We ran LDA on the (1 1 0) surface of ScIrBi (F4̄3m, no. 216) (6.8 Å film) and found that its work function is 4.01 eV.